First-principles data

[PBEsol on rescaled r²SCAN geometries] Cu [#225], Al-Ti complex formed by replacing two Cu atoms with one Al and one Ti, periodic simulation cell of 108 sites (remark: the same calculation in r2SCAN missed its lab check on indium's pairs in Cu and Ag): binding energy (of the most stable configuration found, positive if they attract) = 0.030 eV